Calculated properties

Within r²SCAN+rVV10, RbSbTeSe (space group R3m) is found to have a net magnetic moment μ of 0.0 μB per atom. Within r²SCAN+rVV10, triclinic In2SiSe3 (space group P-1) is found to have a net magnetic moment μ of 0.0 μB per atom. Within r2SCAN meta-GGA, monoclinic Cu2K4Te2S (space group C2/c) is found to have a net magnetic moment μ of 0.0 μB per atom. monoclinic Ir2AsP3 (space group P21) was studied in r²SCAN+rVV10, where its net magnetic moment μ equals 0.0 μB per atom.